DFT results

Within HSE06+BSE, orthorhombic SnAlF₅ in No. 71 is found to have a binding energy of the lowest direct exciton of 1.851 eV, an energy of the lowest bright exciton of 3.604 eV and a refractive index at 589 nm with excitons of 1.742.